Calculated properties

Q: What does binary-encounter-Bethe (BEB) theory on G0W0 levels//ωB97X-D3(BJ) give for gaseous BH2Ph (name: phenylborane) (remark: not checked against measurements)?
A: The peak position of the electron-impact ionization cross section is 71 eV.

Task: estimate the binary-encounter-Bethe (BEB) theory on G0W0 levels//ωB97X-D3(BJ) result for gaseous GeMe3(OSiH3) (name: trimethyl(siloxy)germane) (remark: not checked against measurements).
Answer: peak position of the electron-impact ionization cross section 70 eV

Q: What does binary-encounter-Bethe (BEB) theory on G0W0 levels//ωB97X-D3(BJ) give for gaseous TeMe(NHMe) (name: methyl(methylamido)tellurium) (remark: not checked against measurements)?
A: The peak position of the electron-impact ionization cross section is 64 eV.

Task: estimate the binary-encounter-Bethe (BEB) theory on G0W0 levels//ωB97X-D3(BJ) result for gaseous AlH(OMe)2 (name: hydridodimethoxoaluminium) (remark: not checked against measurements).
Answer: peak position of the electron-impact ionization cross section 78 eV

Q: What does binary-encounter-Bethe (BEB) theory on G0W0 levels//ωB97X-D3(BJ) give for gaseous InCl2(OSiMe3) (name: dichloro(trimethylsiloxo)indium) (remark: not checked against measurements)?
A: The peak position of the electron-impact ionization cross section is 74 eV.

Task: estimate the binary-encounter-Bethe (BEB) theory on G0W0 levels//ωB97X-D3(BJ) result for gaseous AlF3(NHMe2) (name: (dimethylamine)trifluoroaluminium) (remark: not checked against measurements).
Answer: peak position of the electron-impact ionization cross section 94 eV

Q: What does binary-encounter-Bethe (BEB) theory on G0W0 levels//ωB97X-D3(BJ) give for gaseous AlMe(NH3) (name: ammine(methyl)aluminium) (remark: not checked against measurements)?
A: The peak position of the electron-impact ionization cross section is 57 eV.

Q: What does binary-encounter-Bethe (BEB) theory on G0W0 levels//ωB97X-D3(BJ) give for gaseous SiF3O (name: trifluorosiloxy radical) (remark: not checked against measurements)?
A: The peak position of the electron-impact ionization cross section is 114 eV.

Q: What does binary-encounter-Bethe (BEB) theory on G0W0 levels//ωB97X-D3(BJ) give for gaseous InOCl (name: chlorooxoindium) (remark: not checked against measurements)?
A: The peak position of the electron-impact ionization cross section is 80 eV.